According to r2SCAN meta-GGA, FeIrO8Pb2 (space group Cmmm) has a Pb 6s partial density of states at the Fermi level per eV per Pb atom of 0.012, a Pb 6p partial density of states at the Fermi level per eV per Pb atom of 0.013, a Fe 3d partial density of states at the Fermi level per eV per Fe atom of 0.055, an Ir 5d partial density of states at the Fermi level per eV per Ir atom of 0.28 and an O 2p partial density of states at the Fermi level per eV per O atom of 0.041.

At the r2SCAN meta-GGA level, CaGaMg4 (space group Pmma) shows a Ca 3d partial density of states at the Fermi level per eV per Ca atom of 0.55, a Ga 4s partial density of states at the Fermi level per eV per Ga atom of 0.043 and a Ga 4p partial density of states at the Fermi level per eV per Ga atom of 0.36.

At the r2SCAN meta-GGA level, Ga5IrRh4 (space group P4/mmm) shows a Rh 4d partial density of states at the Fermi level per eV per Rh atom of 0.42, an Ir 5d partial density of states at the Fermi level per eV per Ir atom of 0.33, a Ga 4s partial density of states at the Fermi level per eV per Ga atom of 0.056 and a Ga 4p partial density of states at the Fermi level per eV per Ga atom of 0.14.

At the r2SCAN meta-GGA level, Pt6CuAl5 (space group Immm) shows a Pt 5d partial density of states at the Fermi level per eV per Pt atom of 0.22, a Cu 3d partial density of states at the Fermi level per eV per Cu atom of 0.089 and an Al 3p partial density of states at the Fermi level per eV per Al atom of 0.23.

At the r2SCAN meta-GGA level, Ag2RhSc3 (space group Cmmm) shows a Sc 3d partial density of states at the Fermi level per eV per Sc atom of 0.75, a Rh 4d partial density of states at the Fermi level per eV per Rh atom of 0.31 and an Ag 4d partial density of states at the Fermi level per eV per Ag atom of 0.075.

At the r²SCAN+U level, HfMn2O8Ta (space group Cmmm) shows a Mn 3d partial density of states at the Fermi level per eV per Mn atom of 0.43, a Hf 5d partial density of states at the Fermi level per eV per Hf atom of 0.043, a Ta 5d partial density of states at the Fermi level per eV per Ta atom of 0.070 and an O 2p partial density of states at the Fermi level per eV per O atom of 0.085.

At the r2SCAN meta-GGA level, CCe2Si2Tc2 (space group C2/m) shows a Ce 5d partial density of states at the Fermi level per eV per Ce atom of 0.51, a Ce 4f partial density of states at the Fermi level per eV per Ce atom of 1.21, a Tc 4d partial density of states at the Fermi level per eV per Tc atom of 0.62, a Si 3p partial density of states at the Fermi level per eV per Si atom of 0.16 and a C 2p partial density of states at the Fermi level per eV per C atom of 0.069.

According to r2SCAN meta-GGA, GaIr6Sc5 (space group Immm) has a Sc 3d partial density of states at the Fermi level per eV per Sc atom of 0.034, an Ir 5d partial density of states at the Fermi level per eV per Ir atom of 0.11, a Ga 4s partial density of states at the Fermi level per eV per Ga atom of 0.003 and a Ga 4p partial density of states at the Fermi level per eV per Ga atom of 0.13.